DFT results

Calculations on crystalline GaAs (F-43m) containing 6.25 S_As impurities per hundred As sites (1.4×10²¹ cm⁻³) (neutral dopants on a regular lattice, r2SCAN cell of the dopant-free crystal, SOC off) with LAK on r2SCAN geometries (remark: the same calculation in HSE06 missed its lab check; the Fermi level is uncertain; the sampled k-points may miss some valleys) yield a Fermi level above the valence band edge of 2.081 eV and a rise of the absorption edge of 0.733 eV.
With DFT (r2SCAN), we obtain for Sb-substituted 3C-SiC (F-43m) at a doping level of 1.5×10²¹ atoms/cm³ (3.12% of Si lattice positions) (neutral dopants on a regular lattice, r2SCAN cell of the dopant-free crystal, SOC off) (remark: the same calculation in HSE06 missed its lab check) a Fermi level above the valence band edge of 2.335 eV, an optical effective mass of the electrons of 0.374 m_e and a unscreened plasma energy of 2.36 eV.
With LAK on r2SCAN geometries, we obtain for SiGe (F-43m) at a substitutional P doping level of 8.7×10²⁰ cm⁻³ (Ge-site dopant fraction x = 3.7%) (ordered alloy supercell, periodic charge-neutral doping, pristine r2SCAN lattice constants, SOC not included) (remark: the same calculation in HSE06 missed its lab check; the Fermi level is uncertain) a Fermi level above the valence band edge of 1.332 eV.
Calculations on InAs (F-43m) at a substitutional Se doping level of 6.6×10²⁰ cm⁻³ (As-site dopant fraction x = 3.7%) (non-SOC calculation, ordered array of charge-neutral dopants, undoped r2SCAN+rVV10 cell parameters) with TASK on r2SCAN geometries (remark: the same calculation in HSE06 missed its lab check; the sampled k-points may miss some valleys) yield a Fermi level above the valence band edge of 1.922 eV, a rise of the absorption edge of 1.386 eV, an optical effective mass of the electrons of 0.269 m_e and a unscreened plasma energy of 1.84 eV.
Calculations on InGaZnO4 (R3m) with Al on 11.1% of the Zn sites (1.4×10²¹ cm⁻³) (crystal with Ga and Zn in separate layers, periodic array of neutral dopants, at the undoped r2SCAN lattice, no spin-orbit coupling) with LAK on r2SCAN geometries (remark: the same calculation in HSE06 missed its lab check) yield a Fermi level above the valence band edge of 3.388 eV, a rise of the absorption edge of 1.421 eV, an optical effective mass of the electrons of 0.468 m_e and a unscreened plasma energy of 2.00 eV.
Calculations on Se-doped GaN (P63mc, 2.08% of N sites substituted, 9.2×10²⁰ cm⁻³) (neutral dopants on a regular lattice, r2SCAN cell of the dopant-free crystal, SOC off) with HSE06 on r2SCAN geometries (remark: this method missed its lab check) yield a Fermi level above the valence band edge of 4.267 eV, a rise of the absorption edge of 1.236 eV, an optical effective mass of the electrons of 0.404 m_e and a unscreened plasma energy of 1.77 eV.
Calculations on Zr-doped ZnO (P63mc, 2.08% of Zn sites substituted, 8.8×10²⁰ cm⁻³) (neutral dopants on a regular lattice, r2SCAN cell of the dopant-free crystal, SOC off) with TASK on r2SCAN geometries (remark: the same calculation in HSE06 missed its lab check) yield a Fermi level above the valence band edge of 3.370 eV, a rise of the absorption edge of 1.488 eV, an optical effective mass of the electrons of 0.512 m_e and a unscreened plasma energy of 2.18 eV.
With TASK on r2SCAN geometries, we obtain for β-Ga2O3 (C2/m) with Nb on 8.33% of the Ga sites (3.2×10²¹ cm⁻³) (periodic array of neutral dopants, site beside 6 O, at the undoped r2SCAN lattice, site symmetry m, no spin-orbit coupling) (remark: the same calculation in HSE06 missed its lab check; dopant states pin the Fermi level, so the carrier count is an estimate) a Fermi level above the valence band edge of 4.606 eV and a rise of the absorption edge of 0.550 eV.